Calculations on an O vacancy with added H near the interface of amorphous SiO2 on amorphous InGaZnO4 (model 2) (6.6 Å into the amorphous InGaZnO4 from interface 1) with TASK (remark: one site in one model; shallow levels aren't counted; the passivant doesn't stay bonded at the defect; the defect moves or rebonds away from this site; its depth differs with its charge) yield a stable charge q between the valence and conduction band edges of a-InGaZnO4 of 3 e. Calculations on a top Y atom (originally bonded to 5 O) carrying 3 Cl and 1 en (the surface has 3 H on its O atoms; en = ethylenediamine) on clean bixbyite Y2O3(111) (surface unit cell of 1.94 nm²) with r²SCAN+rVV10 (remark: a state may be metastable) yield a Bader charge on Y of 2.20 e, a total Bader charge of the ligands of -2.37 e, a distance the Y atom is displaced outwards of 0.98 Å, a d_min(Y–surface) of 2.18 Å and a number of remaining Y–surface bonds of 3. Calculations on the elementary step SiH2I2* → SiHI2* + H* on NiSi(111) (Ni/Si termination, I precoverage 5.2 nm⁻²) (1.16 nm² surface supercell) with harmonic transition-state theory on rev-vdW-DF2 (remark: this method missed its lab check on clean surfaces' barriers; the layer rearranges into a higher form than its reference, and a lower one may exist) yield a log10 of the reactive sticking probability at 300 °C, assuming no blocking by the layer of -7.4. With HSE, we obtain for the V_O–La_Zr pair in HfZrO4 (HZO) (Pc) (at an O site coordinated by 1 Hf and 2 Zr (mean distance 2.11 Å), magnetic moment 1 μB in charge state 0 and 0 μB in charge state -1) (remark: such energies were too low in their lab check) a vertical transition energy for radiative electron capture, initial charge state 0 of 0.26 eV and a vertical defect-to-conduction-band transition energy, initial charge -1 of 1.91 eV.